DFT results

gas-phase abstraction from RuH2(PF3)4 by OH to form RuH(PF3)4 and H2O | collision theory for hard spheres 5 Å across (remark: not checked against measurements; no saddle was found, and the real rate may be far lower) | upper bound on log10 k_HPL at 100 °C (k in cm³/molecule/s) -9.3 | upper bound on log10 k_HPL at 200 °C (k in cm³/molecule/s) -9.2 | upper bound on log10 k_HPL at 300 °C (k in cm³/molecule/s) -9.2 | upper bound on log10 k_HPL at 400 °C (k in cm³/molecule/s) -9.1
gas-phase protolysis Co(acac)2 + HN(CH3)2 → Co(N(CH3)2)(acac) + Hacac, Hacac: acetylacetone (enol), acac: acetylacetonate | collision-limit rate theory on PBE0-D3(BJ)//ωB97X-D3(BJ) (remark: the same calculation in ωB97M-V missed its lab check on rates; no saddle was found, and the real rate may be far lower) | upper bound on log10 k_HPL at 100 °C (k in cm³/molecule/s) -28.0 | upper bound on log10 k_HPL at 200 °C (k in cm³/molecule/s) -23.7 | upper bound on log10 k_HPL at 300 °C (k in cm³/molecule/s) -20.9 | upper bound on log10 k_HPL at 400 °C (k in cm³/molecule/s) -18.9
vapor-phase ligand metathesis of Sc(CH3)2Br with Al(CH3)3 giving Sc(CH3)3 and Al(CH3)2Br | collision-limit rate theory on ωB97M-V//ωB97X-D3(BJ) (remark: not checked against measurements; no saddle was found, and the real rate may be far lower; the pair may be trapped as a complex) | upper bound on log10 k_HPL at 100 °C (k in cm³/molecule/s) -18.3 | upper bound on log10 k_HPL at 200 °C (k in cm³/molecule/s) -16.2 | upper bound on log10 k_HPL at 300 °C (k in cm³/molecule/s) -14.8 | upper bound on log10 k_HPL at 400 °C (k in cm³/molecule/s) -13.9
vapor-phase ligand metathesis of MoF5 with TiCl4 giving MoClF4 and TiCl3F | collision theory for hard spheres 5 Å across (remark: not checked against measurements; no saddle was found, and the real rate may be far lower) | upper bound on log10 k_HPL at 100 °C (k in cm³/molecule/s) -9.6 | upper bound on log10 k_HPL at 200 °C (k in cm³/molecule/s) -9.6 | upper bound on log10 k_HPL at 300 °C (k in cm³/molecule/s) -9.6 | upper bound on log10 k_HPL at 400 °C (k in cm³/molecule/s) -9.5
the gas-phase oxidative addition Ru(C6H6) + PH3 → RuH(C6H6)(PH2) | collision theory for hard spheres 5 Å across (remark: not checked against measurements; no saddle was found, and the real rate may be far lower; one step's saddle wasn't found in DFT; needs a change of spin, so may be far slower; may be far slower at low pressure) | upper limit of log10 of the reaction rate constant in cm³ per molecule per second (S = 1 pathway, 100 °C, P → ∞) -9.4 | upper limit of log10 of the reaction rate constant in cm³ per molecule per second (S = 1 pathway, 200 °C, P → ∞) -9.3 | upper limit of log10 of the reaction rate constant in cm³ per molecule per second (S = 1 pathway, 300 °C, P → ∞) -9.3 | upper limit of log10 of the reaction rate constant in cm³ per molecule per second (S = 1 pathway, 400 °C, P → ∞) -9.3
gas-phase protolysis Rh(acac)(cod) + (CH3)3CNH2 → Rh((CH3)3CNH)(cod) + Hacac, Hacac: acetylacetone (enol), acac: acetylacetonate, cod: 1,5-cyclooctadiene | collision-limit rate theory on PW6B95-D3(BJ)//ωB97X-D3(BJ) (remark: the same calculation in ωB97M-V missed its lab check on rates; no saddle was found, and the real rate may be far lower) | upper bound on log10 k_HPL at 100 °C (k in cm³/molecule/s) -30.0 | upper bound on log10 k_HPL at 200 °C (k in cm³/molecule/s) -25.5 | upper bound on log10 k_HPL at 300 °C (k in cm³/molecule/s) -22.6 | upper bound on log10 k_HPL at 400 °C (k in cm³/molecule/s) -20.5
gas-phase formation of Al(CH3O)3 and HCl from Al(CH3O)2Cl and CH3OH by protonolysis | collision-limit rate theory on PW6B95-D3(BJ)//ωB97X-D3(BJ) (remark: the same calculation in ωB97M-V missed its lab check on rates; no saddle was found, and the real rate may be far lower) | upper bound on log10 k_HPL at 100 °C (k in cm³/molecule/s) -14.1 | upper bound on log10 k_HPL at 200 °C (k in cm³/molecule/s) -13.4 | upper bound on log10 k_HPL at 300 °C (k in cm³/molecule/s) -12.9 | upper bound on log10 k_HPL at 400 °C (k in cm³/molecule/s) -12.5
the gas-phase ligand exchange CuI + SiH(CH3)3 → CuH + SiI(CH3)3 | collision-limit rate theory on PW6B95-D3(BJ)//ωB97X-D3(BJ) (remark: not checked against measurements; no saddle was found, and the real rate may be far lower) | upper bound on log10 k_HPL at 100 °C (k in cm³/molecule/s) -19.3 | upper bound on log10 k_HPL at 200 °C (k in cm³/molecule/s) -17.3 | upper bound on log10 k_HPL at 300 °C (k in cm³/molecule/s) -15.9 | upper bound on log10 k_HPL at 400 °C (k in cm³/molecule/s) -15.0